[r²SCAN] MgBeGe2P4 (#82), constrained to the MgBeSi2P4 lattice: static k value = 10.7
[r²SCAN] In2Ga2AlAs4P (Cm) (remark: doubtful): static k value = 13.2
[r²SCAN] Na2SnGeCl6 (R3), -0.5% uniaxial strain along [1-100]: static k value = 5.3
[r²SCAN] LaMoN3 (#26), +1.6% axial strain in the [010] direction: static k value = 57.3
[GGA-PBEsol] Cs2CdZrO4 (#82): static k value = 12.7
[r²SCAN] NaAg3HfS4 (#215): static k value = 6.8
[GGA-PBEsol] LiYTe2 (#156): static k value = 13.8
[r²SCAN] Ba6In4AsP7 (P1): static k value = 18.8
[GGA-PBEsol] CsLi2TaS4 (#121): static k value = 9.1
[r²SCAN] SiCN2 (#31), +3% biaxial strain in (001), no Poisson relaxation: static k value = 8.4
[GGA-PBEsol] Cs2BaCa2Se4 (C2/m): static k value = 10.8
[r2SCAN+D4] BaSrAlGa3O8 (P3): static k value = 22.3